First-principles data

H diffusion along the Σ17 (410)[001] symmetric tilt grain boundary in fcc Cu was studied in RPBE (remark: the same calculation in r2SCAN missed its lab check), where its energy of H in the substitutional position above its ground-state configuration there equals 0.32 eV and its E(H_i) − E(most stable H state there) equals 0.00 eV.